Simulation summary

formula & symmetry & case & theory & remark & result & measured \\
\hline
Bi$_3$O$_5$ & P$\bar{1}$ & hole carriers & HSE06 with spin–orbit coupling & - & thermoelectric power at 600 K and a carrier density of 1e+18 cm⁻³ 726 μV K⁻¹; thermoelectric power at 600 K and a carrier density of 1e+19 cm⁻³ 527 μV K⁻¹; thermoelectric power at 600 K and a carrier density of 1e+20 cm⁻³ 330 μV K⁻¹; thermoelectric power at 600 K and a carrier density of 1e+21 cm⁻³ 135 μV K⁻¹ & - \\
MgScGaO4 & Imma & - & HSE06 & - & optical permittivity ε$_{opt}$ 3.53; refraction index 1.88; double refraction 0.026; optical reflectivity at photon energies below E$_g$ 0.093; optical polarizability 8.32 Å³ per formula unit & - \\
MoCrSe$_2$S$_2$ & P$\bar{6}$m2 & absolute temperature 300 K & r2SCAN+rVV10 & - & median mean free path of heat-carrying phonons 120 nm; median group velocity of heat-carrying phonons 3.2 km s⁻¹; median phonon lifetime (heat-carrying modes) 31 ps & - \\
AlAuTe & C2/m & - & r2SCAN with spin–orbit coupling & The undoped crystal's own electrons and holes change the coefficient by 10 μV/K or more up to 10²⁰ per cm³ at 300 K, up to 10²⁰ at 600 K and up to 10²⁰ at 900 K, and the second set's often at heavier doping and lower temperature too. Those values, of which some even have their sign reversed, hang on the overlap, and on giving electrons and holes the same relaxation time. r2SCAN can close a real gap. HSE06 gives these bands no gap & undoped conductivity-to-relaxation-time ratio in the third most conductive principal direction at 300 K 34 ×10¹⁸ per Ω m s; undoped conductivity-to-relaxation-time ratio in the third most conductive principal direction at 600 K 36 ×10¹⁸ per Ω m s; undoped conductivity-to-relaxation-time ratio in the third most conductive principal direction at 900 K 39 ×10¹⁸ per Ω m s & - \\
CuBO$_2$ & I$\bar{4}$2d & electron carriers & r2SCAN with spin–orbit coupling & The undoped crystal's own electrons and holes change the coefficient by 10 μV/K or more up to 10¹⁸ per cm³ at 900 K, and the second set's often at heavier doping and lower temperature too. Those values hang on the gap, and on giving electrons and holes the same relaxation time. r2SCAN usually makes a gap too narrow. HSE06 gives these bands a gap of 2.85 eV & peak τ-scaled power factor σS²/τ at 300 K 3.1 ×10¹⁰ W/(m K² s); peak τ-scaled power factor σS²/τ at 600 K 8.5 ×10¹⁰ W/(m K² s); peak τ-scaled power factor σS²/τ at 900 K 15 ×10¹⁰ W/(m K² s) & - \\
InGa2F9 & P321 & electrons & HSE06 with spin–orbit coupling & - & peak τ-scaled power factor σS²/τ at 300 K 3.0 ×10¹⁰ W/(m K² s); peak τ-scaled power factor σS²/τ at 600 K 8.3 ×10¹⁰ W/(m K² s); peak τ-scaled power factor σS²/τ at 900 K 15 ×10¹⁰ W/(m K² s) & - \\
tetragonal potassium bifluoride & - & - & r²SCAN & - & optical permittivity ε$_{opt}$ 1.88; lattice contribution to the static dielectric constant 4.25; refraction index 1.37; double refraction 0.022; optical reflectivity at photon energies below E$_g$ 0.024; optical polarizability 2.86 Å³ per formula unit & refractive index = 1.352 (at 589 nm, middle principal value) \\
CeMg2Si2-type Pd$_2$BaAs$_2$ & - & - & r²SCAN & - & Ba c-axis RMS displacement at 298 K 0.119 Å; rms thermal displacement of Ba atoms normal to the c axis at 298 K 0.100 Å; Pd c-axis RMS displacement at 298 K 0.146 Å; rms thermal displacement of Pd atoms normal to the c axis at 298 K 0.108 Å; As c-axis RMS displacement at 298 K 0.102 Å; rms thermal displacement of As atoms normal to the c axis at 298 K 0.101 Å & - \\